[r²SCAN] glassy InGaZnO4, In atom (with a share of the trapped electrons; neighbours O at 2.19, 2.33, 2.37 and 2.40 Å; nearest metal Zn at 2.68 Å; 2.04 Å from the defect) at an O vacancy holding one H (charge -1; as H on metal; the missing O was bonded to 1 In, 1 Ga and 2 Zn; nearest metals Ga at 2.0 Å, In at 2.1 Å, Zn at 2.3 Å, Zn at 2.4 Å and In at 3.6 Å) (remark: a learned potential made the glass; it may ionize in a larger cell; metals trap two of the electrons, and in HSE06 such forms are almost never as stable as charge +1): increase in s-electron count within the atomic sphere relative to the same atom without the defect = 0.29